| formula | system | method | remark | ground-state Bader charge of Si [e] | q_Bader(Si) with the core hole (hole charge included) [e] |
|---|---|---|---|---|---|
| bare Si(100), with buckled dimers (p(2×2)) | surface Si atom (bonded to 3 Si, and to Cl of the adsorbate; 0.3 Å below the adsorbate-free surface's top heavy atom) beside reacted SiMe2Cl2 (split into C2H6ClSi (on Si) and Cl (on Si)), coverage 0.85 per nm² | r2SCAN on r2SCAN+rVV10 geometries | other products may be lower | 0.51 | -0.53 |